Simulation summary

PET-OMAD-S (machine-learned potential) run on orthorhombic Al2GaNAs2 (Imm2, No. 44) finished: G_VRH = 49.07 GPa, VRH Young's modulus = 123.8 GPa, Hill-averaged Poisson ratio = 0.261, longitudinal wave velocity of the polycrystalline aggregate = 5.878 km s⁻¹, speed of sound (shear waves, polycrystal) = 3.341 km s⁻¹, θD from elastic constants = 421.1 K
r²SCAN run on orthorhombic AgIrCaBaN (Imma, No. 74) finished: a-axis length = 7.535 Å, b-axis lattice constant = 7.617 Å, lattice parameter c = 7.804 Å, D_calc = 7.289 g/cc, average distance from each atom to its closest neighbor = 2.511 Å, minimum distance from Ag to its nearest neighbors = 3.314 Å
DFT-LDA run on cubic NiPt7 (Fm-3m, No. 225) (remark: doubtful) finished: net spin moment = 0.21 μB/atom
GGA-PBEsol run on rhombohedral HfLa2BaO6 (R3, No. 146) finished: D_calc = 6.932 g/cc, average distance from each atom to its closest neighbor = 2.203 Å, a-axis length = 6.063 Å, lattice parameter c = 15.56 Å, mean Ba-site bond distance (CN = 6) = 2.695 Å